First-principles data

| Crystal | System | Theory | Remark | Stable charge state at the VBM of amorphous InGaZnO4 [e] | Stable charge q with the Fermi energy at the amorphous InGaZnO4 conduction-band edge [e] |
|---|---|---|---|---|---|
| H-decorated O vacancy near the interface of amorphous SiO2 on amorphous InGaZnO4 (interface model 2) | z = 0.5 Å into amorphous SiO2, with z = 0 at interface 2 | hybrid DFT (HSE06) | one site in one model; shallow levels aren't counted; the passivant doesn't stay bonded at the defect; its depth differs with its charge | 3 | 1 |